First-principles data

According to r²SCAN+U, Co4Nb2O9 in P-3c1 has a magnetic moment per atom of 0.00 μB per atom.

According to r²SCAN+D4, orthorhombic iodine monobromide in Pnma has a magnetic moment per atom of 0.00 μB per atom.

According to r2SCAN, triclinic Mg4P6N12Te in P1 has a magnetic moment per atom of 0.00 μB per atom.

According to r²SCAN+rVV10, orthorhombic Sc3GeSe2 in Immm has a magnetic moment per atom of 0.00 μB per atom.

According to r2SCAN, orthorhombic IrMo2B2 in Pnnm has a magnetic moment per atom of 0.00 μB per atom.

At the r²SCAN+rVV10 level, orthorhombic BSBr in P212121 shows a magnetic moment per atom of 0.00 μB per atom.

According to r2SCAN, monoclinic Hf6CN5 in C2/m has a magnetic moment per atom of 0.00 μB per atom.

At the r2SCAN level, orthorhombic BeSrK2I4Br2 in Cmc21 shows a magnetic moment per atom of 0.00 μB per atom.

At the r2SCAN level, InPb in I41md shows a magnetic moment per atom of 0.00 μB per atom.

At the r²SCAN+rVV10 level, orthorhombic Bi3Pd in Pnma shows a magnetic moment per atom of 0.00 μB per atom.

According to r2SCAN, orthorhombic Ta2BN in Cmcm has a magnetic moment per atom of 0.00 μB per atom.

According to r²SCAN+U, orthorhombic NiCsO2 in Cmce has a magnetic moment per atom of 0.00 μB per atom.

According to r²SCAN+rVV10, rhombohedral RhNa9Si6O18 in R3 has a magnetic moment per atom of 0.00 μB per atom.

According to r²SCAN+rVV10, orthorhombic HfGaNBr in Pmmn has a magnetic moment per atom of 0.00 μB per atom.

At the r2SCAN level, tetragonal ZnAuSc2 in P4/mmm shows a magnetic moment per atom of 0.00 μB per atom.

At the HSEsol level, trigonal ScCuSe2 in P3m1 shows a magnetic moment per atom of 0.00 μB per atom.